Crystal & System & Functional & Remark & Result \\
\hline
SiO$_2$ layer on the 4H-SiC(1-100) surface & interstitial C (charge -1; spin moment 1 μB; 1.2 Å into the amorphous SiO2 from the interface; nearest its centre are C at 0.0 Å, O at 1.3 Å and O at 1.3 Å) in a stack & PBEsol on HSE06 geometries & atoms' shifts narrowly missed their lab check; one small model of the interface & defect-induced chemical shift of the oxygen 1s binding energy (initial state, one atom, lower-valued of 2 environments at 1.3 Å from the defect centre) -0.48 eV; defect-induced O 1s BE shift without final-state effects (one atom 1.3 Å from the defect center, higher signed value of the 2 site types there) 0.16 eV; defect-induced Si 2p core-level binding-energy shift without final-state effects, for an individual atom 1.8 Å from the defect centre -0.79 eV; defect-induced Si 2p core-level binding-energy shift without final-state effects, for an individual atom 2.6 Å from the defect centre -0.60 eV; defect-induced O 1s core-level binding-energy shift without final-state effects, for an individual atom 2.7 Å from the defect centre -0.22 eV; defect-induced O 1s core-level binding-energy shift without final-state effects, for an individual atom 2.8 Å from the defect centre -0.51 eV \\
HfO$_2$/SiO$_2$ on s-Si$_{0.75}$Ge$_{0.25}$(001) (pseudomorphic to Si) & interstitial H (charge 0; spin moment 1 μB; 1.4 Å into the amorphous SiO2 from the Si0.75Ge0.25/SiO2 interface at the channel's upper face; nearest its centre are H at 0.0 Å, Si at 1.5 Å and O at 2.5 Å) in a stack & PBEsol on HSE06 geometries & atoms' shifts narrowly missed their lab check; one small model of the interface; the alloy is an ordered stand-in & defect-induced O 1s core-level binding-energy shift without final-state effects, for an individual atom 3.6 Å from the defect centre 0.02 eV; defect-induced Si 2p core-level binding-energy shift without final-state effects, for an individual atom 3.7 Å from the defect centre -0.04 eV; defect-induced O 1s core-level binding energy shift (initial-state approximation, mean of 2 atoms at 3.8 Å from the defect centre) 0.01 eV; defect-induced Si 2p core-level binding-energy shift without final-state effects, for an individual atom 3.8 Å from the defect centre -0.01 eV; defect-induced O 1s core-level binding-energy shift without final-state effects, for an individual atom 4.0 Å from the defect centre -0.02 eV; defect-induced Si 2p core-level binding-energy shift without final-state effects, for an individual atom 4.2 Å from the defect centre 0.02 eV \\
a-HfO$_2$ on monolayer MoS$_2$ & O vacancy (charge 0; 5.1 Å into the amorphous HfO2 from the interface; nearest its centre are Hf at 2.0 Å, Hf at 2.1 Å and Hf at 2.2 Å) in a stack & PBEsol on HSE06+D3(BJ) geometries & atoms' shifts narrowly missed their lab check; one small model of the interface & defect-induced O 1s core-level binding-energy shift without final-state effects, for an individual atom 3.4 Å from the defect centre 0.02 eV; defect-induced O 1s core-level binding-energy shift without final-state effects, for an individual atom 3.6 Å from the defect centre -0.02 eV; defect-induced O 1s core-level binding-energy shift without final-state effects, for an individual atom 3.7 Å from the defect centre -0.01 eV; defect-induced Hf 4f core-level binding-energy shift without final-state effects, for an individual atom 3.7 Å from the defect centre 0.03 eV \\
amorphous InGaZn$_4$O$_7$ capped with amorphous HfO$_2$ & O vacancy (charge +2; 2.7 Å into the amorphous InGaZn4O7 from the interface; nearest its centre are Zn at 2.0 Å, Zn at 2.1 Å and O at 2.4 Å) in a stack & PBEsol on HSE06 geometries & atoms' shifts narrowly missed their lab check; one small model of the interface; includes a wider rearrangement of the stack & defect-induced O 1s core-level binding-energy shift without final-state effects, for an individual atom 3.4 Å from the defect centre 0.45 eV; defect-induced chemical shift of the zinc 2p binding energy (initial state, one atom, lower-valued of 2 environments at 3.5 Å from the defect centre) 0.21 eV; defect-induced Zn 2p BE shift without final-state effects (one atom 3.5 Å from the defect center, higher signed value of the 2 site types there) 0.43 eV; defect-induced chemical shift of the oxygen 1s binding energy (initial state, one atom, lower-valued of 2 environments at 3.5 Å from the defect centre) 0.05 eV; defect-induced O 1s BE shift without final-state effects (one atom 3.5 Å from the defect center, higher signed value of the 2 site types there) 0.37 eV \\
amorphous SiO2 on amorphous InGaZnO4 & Ga vacancy with added 2 H (charge +1; 2.1 Å into the amorphous InGaZnO4 from the interface; nearest its centre are H at 1.0 Å, H at 1.2 Å and O at 1.7 Å) in a stack & PBEsol on HSE06 geometries & atoms' shifts narrowly missed their lab check; one small model of the interface; includes a wider rearrangement of the stack; an unsure alignment; atoms move off their sites & defect-induced O 1s core-level binding-energy shift without final-state effects, for an individual atom 4.0 Å from the defect centre 1.04 eV; defect-induced O 1s core-level binding-energy shift without final-state effects, for an individual atom 4.1 Å from the defect centre -0.31 eV \\